| Crystal | Symmetry | Theory | Result |
|---|---|---|---|
| MgIrSn | P4/nmm | r²SCAN | number of 5d electrons per iridium atom in filled states 8.3; E_F-referenced center of mass of the occupied Ir 5d partial DOS -3.00 eV; number of 5s electrons per tin atom in filled states 1.6; E_F-referenced center of mass of the occupied Sn 5s partial DOS -7.82 eV; number of 5p electrons per tin atom in filled states 3.2; E_F-referenced center of mass of the occupied Sn 5p partial DOS -3.42 eV |
| VGaZnO4 | C2/m | r²SCAN+U | volumetric mass density 5.63 g/cm³ |
| Ti6Bi7CaO24 | P1 | r²SCAN | heat of formation -2.38 eV per atom |
| HfZr2Se6 | P-31m | r²SCAN+rVV10 | V_zz at the Hf nucleus -5.83 ×10²¹ V/m²; EFG asymmetry parameter η at the Hf site 0.00; magnitude of the Hf quadrupole coupling constant 475 MHz; highest nuclear quadrupole resonance frequency of hafnium 102 MHz; V_zz at the Zr nucleus -2.08 ×10²¹ V/m²; EFG asymmetry parameter η at the Zr site 0.00 |
| Al4GaCu3Ca2 | P-4m2 | r²SCAN | reflectance at a wavelength of 450 nm 51 %; reflectance at a wavelength of 550 nm 59 %; reflectance at a wavelength of 633 nm 63 %; reflectance at a wavelength of 650 nm 63 % |
| Pd2NiMg4 | R-3m | r²SCAN | ε″ (interband, 0.5 eV) 102; ε″ (interband, 0.75 eV) 36; ε″ (interband, 1 eV) 29; ε″ (interband, 1.25 eV) 22; ε″ (interband, 1.5 eV) 19; ε″ (interband, 2 eV) 13 |
| Ba3W2O9 | R-3c | r²SCAN | bulk-to-shear modulus ratio 3.00; compressional wave velocity 3.89 km/s; S-wave velocity V_S 1.87 km/s; mean acoustic wave velocity 2.10 km/s; Debye temp. 254 K; κ_ph,min 0.70 W m-1 K-1 |
| Ba4Rh2AgZn | P-6m2 | r²SCAN+rVV10 | average QTAIM charge of Ba 0.83 e; average QTAIM charge of Rh -1.20 e; average QTAIM charge of Ag -0.62 e; average QTAIM charge of Zn -0.28 e |